DFT results

compound; space group; system; functional; remark; formation energy [eV atom⁻¹]; expt.
Ti2SiPTe2; P-4m2; -; LDA; -; -0.80; -
SnAgCu4; C2/m; -; r²SCAN; -; 0.09; -
BAl4AsSb4; Imm2; -; r²SCAN; -; -0.06; -
W2Ta2S7Te; P3m1; -; LDA; doubtful: it includes the strain energy of another functional's geometry; -0.97; -
Zn10Au3AgMg2; Cm; -; N12; doubtful: it includes the strain energy of another functional's geometry; -0.13; -
BiIn2IrO8; Cmmm; -; LDA; doubtful: it includes the strain energy of another functional's geometry; -1.40; -
AlCuPt; Imma; -; MACE-MPA-0 (machine-learned potential); -; -0.43; -
Ru3CuPtNi7; Pmmm; -; BEEF-vdW; -; 0.16; -
Zn2Cd5S6Se; R3m; -; GGA-PBEsol; -; -0.64; -
Ba2SiSe2S2; P21/m; -; r²SCAN; -; -1.79; -
Sn2CuAuPd4; Pmmm; -; GGA-PBEsol; -; -0.38; -
Nb2GaC; R3m; -; SOGGA11; -; -0.71; -
CaSr2AsPO8; R3m; -; LDA; doubtful: it includes the strain energy of another functional's geometry; -2.89; -
Ag2BeGeTe4; Ama2; -; PET-MAD-S 1.6 (machine-learned potential); -; -0.16; -
CoFeF6; R-3; -; r2SCAN+rVV10; -; -2.41; -
Cu2SnTe3; Cm; Cm order; GGA-PBEsol; -; -0.06; Cu2SnTe3 (phase not stated): formation enthalpy = -118.7 kJ/mol (298 K, EMF)